Computed values

gaseous ClF⁻, doublet, anion of: chlorine monofluoride
functional: ωB97X-D3(BJ)
Cl-F distance: 2.210 Å

gaseous ClF, name: chlorine monofluoride
functional: ωB97X-D3(BJ)
Cl-F distance: 1.623 Å